First-principles data

wurtzite-structure GaN with 16.7% of its cation sites occupied by Lu, (0001) layer biaxially strained by 0%, one Ga<sub>40</sub>Lu<sub>8</sub>N<sub>48</sub> quasirandom cell, no configurational averaging by PBEsol (remark: the same calculation in r2SCAN+rVV10 missed its lab check) -> high-frequency relative permittivity ε<sub>∞</sub> perpendicular to c 6.13, ε<sub>∞</sub> parallel to c 6.31
SiH(NMe2)3 adsorbed on fluorinated monoclinic HfO2(-111), with 18.3 F per nm², coverage 0.76 per nm², intact by rev-vdW-DF2//r2SCAN+rVV10 (remark: not checked against measurements; the surface is metastable, as it has a lower form; a bond of the surface opens) -> adsorption energy (negative if bound) -1.67 eV